DFT results

| formula | case | method | remark | A_iso(C-13) at the site of maximum spin density, q = -1 [MHz] |
|---|---|---|---|---|
| a C dangling bond (backed by three Si) with added F near the interface of SiO2 on 4H-SiC(11-20) | 0.9 Å into the 4H-SiC from interface 2 | HSE06 | one site in one model; the passivant doesn't stay bonded at the defect; the defect moves or rebonds away from this site; its depth differs with its charge; this method missed its lab check | 51.0 |